[HSE06] carbon (C) (Fd-3m), Ni_C, with the pure elements as reservoirs (remark: a hybrid suits this metal reservoir poorly; not checked against measurements): defect formation energy with E_F halfway between the VBM and CBM = 7.74 eV, equilibrium charge state for a mid-gap Fermi level = -1 e, E_form at the VBM (q = +2) = 6.17 eV, E_form at the VBM (q = +1) = 6.46 eV, E_form at the VBM (q = 0) = 7.97 eV, E_form at the VBM (q = -1) = 10.39 eV
[r2SCAN] amorphous phase of In-Ga-Zn-O with 3:1:2 cation stoichiometry, In atom (with a share of the trapped electrons; neighbours O at 2.08, 2.09, 2.14 and 2.14 Å; H at 1.98 Å; nearest metal Zn at 3.11 Å; 1.98 Å from the defect) at an O vacancy holding one H (charge -1; as H on metal; the missing O was bonded to 3 In and 1 Zn; nearest metals In at 1.7 Å, In at 2.1 Å, In at 2.5 Å, In at 2.7 Å and Zn at 3.7 Å) (remark: not checked against measurements; a learned potential made the glass; it may ionize in a larger cell; metals trap two of the electrons, and in HSE06 such forms are almost never as stable as charge +1; without the cell's charged background, about 0.2 eV higher per unit of positive charge; with the core hole its sign may differ): initial-state chemical shift of the In 1s binding energy from its mean in the defect-free film = -0.17 eV, In 1s binding energy shift in the initial-state approximation, relative to the same atom without the defect = 0.31 eV
[RPBE ΔSCF on r2SCAN+rVV10 geometries] pristine (001) facet of C54-type TiSi2, surface Ti atom (bonded to 8 Si, and to S of the adsorbate; level with the adsorbate-free surface's top heavy atom) beside intact adsorbed H2S, coverage 0.64 per nm² (remark: its lab check passed, but had no case like this; the thin slab distorts; the surface is metastable, as it has a lower form; its calibration, in a metal, may not carry over; at best metastable, as a reacted form is lower): BE(Ti 2p3/2) relative to the Fermi edge with single-line experimental calibration = 453.85 eV
[rev-vdW-DF2] the reaction Mo(C6H6)(CO)3* → Mo(CO)3* + C6H6* on Mo(110) (remark: this method puts whole depositions too far uphill): Δ_rE for separately adsorbed species = -0.71 eV